With the study of a defect (r2SCAN, against HSE06's band edges), we obtain for interstitial Br in Zr3SnO8 (P-43m) an E_f(defect) at EF = (EV + EC)/2 for the most favorable chemical potentials of 8.21 eV and a midgap interstitial formation energy E_form relative to the elemental phase of 7.13 eV. With the study of a defect (r2SCAN, against HSE06's band edges, with one trapped carrier's self-interaction removed), we obtain for the point defect Zr_Bi in Bi₂Mg₄O₉ (P-3c1) an E_f(defect) at EF = (EV + EC)/2 for the most favorable chemical potentials of 1.56 eV. Calculations on the point defect Sb_Se in Zn₃BeSe₄ (P-43m) with the study of a defect (r2SCAN, against HSE06's band edges, with one trapped carrier's self-interaction removed) yield an E_f(defect) at EF = (EV + EC)/2 for the most favorable chemical potentials of 1.06 eV. With the study of a defect (r2SCAN, against HSE06's band edges), we obtain for the point defect N_O in cubic perovskite strontium metasilicate an E_f(defect) at EF = (EV + EC)/2 for the most favorable chemical potentials of 2.21 eV.